DFT results

Calculations on a C atom (in C3H8HfN; bonded to 2 H, N and C) of the adsorbed product of the step O-H* + (O)2Hf(NEtMe)2* → (O)3Hf(NEtMe)* + HNEtMe (earlier: Hf(NEtMe)4 binds at O-H and loses NEtMe as HNEtMe, then the grafted group loses NEtMe as HNEtMe to another O-H) on hydroxylated monoclinic HfO2(001) surface (7.6 bridging OH/nm²) (adsorbed at a surface density of 0.95 × 10¹⁴ per cm²) with HSE06 ΔSCF on r2SCAN+rVV10 geometries (remark: not checked against measurements; the product may have lower forms) yield a C 1s chemical shift referenced to the carbon atom bonded to 2 H, N and C in the free tetrakis(ethylmethylamido)hafnium molecule of 0.01 eV.
With PBEsol ΔSCF on r2SCAN+rVV10 geometries, we obtain for a C atom (bonded to 3 H and N; one of 2 alike) of intact adsorbed SiH3(NMe2) on 0.5 ML O(3-fold hollow)/Mo(110)-(2×1) (adsorbed at a surface density of 0.89 × 10¹⁴ per cm²) (remark: not checked against measurements; at best metastable, as a reacted form is lower; the hole is probably overscreened in this small cell) a core-level C 1s binding-energy shift (relative to C bonded to 3 H and N in gaseous SiH3(NMe2), after adding the adsorbate-free surface's work function) of -0.71 eV.
With RPBE ΔSCF on r2SCAN+rVV10 geometries, we obtain for a C atom (in C9H15Pt; bonded to H, 2 C and Pt, and to Ru of the surface; C-C 1.46 to 1.48 Å, C-Pt 2.42 Å, C-surface Ru 2.24 Å; one of 2 alike) of the adsorbed product of the step Pt(MeCp)Me3 → C9H15Pt* + H* (Pt(MeCp)Me3 dissociates at a C-H bond of the ring's methyl) on clean (0001) surface of ruthenium (adsorbed at a surface density of 0.99 × 10¹⁴ per cm²) (remark: not checked against measurements; the product may have lower forms) a core-level C 1s binding-energy shift (relative to C bonded to H, 2 C and Pt in gaseous Pt(MeCp)Me3, C-C 1.43 Å, C-Pt 2.33 Å, after adding the adsorbate-free surface's work function) of -0.40 eV.
Calculations on a C atom (bonded to 3 H and N; one of 6 alike) of intact adsorbed In(NMe2)3 on hydroxyl-terminated α-Al2O3(0001) at a bridging OH coverage of 15.3 nm⁻² (adsorbed at a surface density of 0.73 × 10¹⁴ per cm²) with r2SCAN ΔSCF on r2SCAN+rVV10 geometries (remark: not checked against measurements) yield a core-level C 1s binding-energy shift (relative to C bonded to 3 H and N in gaseous In(NMe2)3) of -0.99 eV, an initial-state part of the C 1s shift (relative to C bonded to 3 H and N in gaseous In(NMe2)3) of -0.20 eV and a final-state (screening) part of the C 1s shift (relative to C bonded to 3 H and N in gaseous In(NMe2)3) of -0.79 eV.
Calculations on a C atom (in C2H6ClO3Si; bonded to 3 H and Si) of the adsorbed product of the step O-SiMe2Cl* + O3 → O-SiMeCl(OOOMe)* (earlier: SiMe2Cl2 binds at O-H and loses Cl as HCl) on α-cristobalite SiO2(101) with 4.9 Q³ silanols/nm² (adsorbed at a surface density of 0.61 × 10¹⁴ per cm²) with r2SCAN ΔSCF on r2SCAN+rVV10 geometries (remark: not checked against measurements; the product may have lower forms) yield a core-level C 1s binding-energy shift (relative to C bonded to 3 H and Si in gaseous SiMe2Cl2) of -0.42 eV, an initial-state part of the C 1s shift (relative to C bonded to 3 H and Si in gaseous SiMe2Cl2) of 0.17 eV and a final-state (screening) part of the C 1s shift (relative to C bonded to 3 H and Si in gaseous SiMe2Cl2) of -0.59 eV.